Calculated properties

Crystal  Space group  System  Method  Remark  Result
CrSi2-type HfSn₂  -  -  r²SCAN+rVV10  -  bulk modulus 105 GPa
cubic Ca₃Rh₄Ge₄  #217  -  DFT-r2SCAN  -  density 6.32 g/cm³; energy above competing phases 19 meV/atom; cohesive energy 4.79 eV/atom; states at Fermi level 0.38 per eV per atom
monoclinic Zr₂Mn₃Ni₄  #12  -  DFT-r2SCAN  -  formation energy -0.27 eV per atom
tetragonal V₄Mo₃Al  #123  -  DFT-r2SCAN  -  formation energy -0.16 eV per atom
monoclinic Pr₃Si₂S₈Cl  #15  -  DFT-HSE06  4f levels left out  calculated band gap 3.72 eV
orthorhombic AgSn₂Se₃(112)  #71  -  r²SCAN+rVV10  -  work function 4.78 eV
monoclinic Ti₈CN₃  #12  -  DFT-r2SCAN  -  formation energy -1.25 eV per atom
orthorhombic Pd₃CuAl  #63  -  DFT-r2SCAN  -  shear modulus 55 GPa; Young's modulus 150 GPa
tetragonal LiAgGa₂S₄  #82  -  r²SCAN+rVV10  -  density 3.88 g/cm³; energy above competing phases -1 meV/atom; cohesive energy 3.80 eV/atom
trigonal CaHf₁₅Ti₁₆Al₁₆  #164  -  DFT-r2SCAN  the magnetic order is undecided  net magnetic moment 0.00 μB per atom
trigonal MgCdSeS  #156  -  HSEsol  -  volume 25.1 Å³ per atom
tetragonal TiTa₈  #139  -  r²SCAN+rVV10  -  volume 17.8 Å³ per atom
cubic Sr₃Nb₄O₁₂(310)  #204  -  DFT-r2SCAN  -  surface energy 1.35 J/m²
triclinic CaZnSi₃O₈  #2  interstitial hydrogen  r²SCAN, against HSE06's band edges  -  defect's donor level, below the conduction-band bottom 1.84 eV; defect's deepest level, from the nearer band edge 1.84 eV; defect's acceptor level, above the valence-band top 4.24 eV; formation energy of interstitial H⁺ at the valence-band top, from H2 gas -2.06 eV
hexagonal SrIn₃(0001)  #194  -  DFT-PBEsol  -  work function 3.24 eV
monoclinic Zn₁₆GeSi₇O₃₂  #8  -  r²SCANh  -  calculated band gap 4.26 eV